Calculated properties

| Crystal | System | Theory | Remark | Mean effective coordination number of Mg | Mean bond length of Mg [Å] | Mean Bader charge of Mg [e] | Shortest distance from Mg to O vacancy [Å] | Mean change in the bond vectors far from the dopants [Å] |
|---|---|---|---|---|---|---|---|---|
| unsupported (001) nanosheet comprising 6 cationic layers of orthorhombic Pca21-Hf0.5Zr0.5O2 | polar along c, Hf and Zr alternating plane by plane, 1×2 supercell, 2 OH⁻ added to the positive end and 2 H⁺ added to the negative end of the polarization, 1 Mg replacing Hf and 1 missing O per 53 Å² cell, dopants placed in the outermost cation layer at the negative end | r2SCAN+rVV10 | not checked against measurements; includes a lasting rearrangement of the host | 4.8 | 2.045 | 1.70 | 2.47 | 0.01 |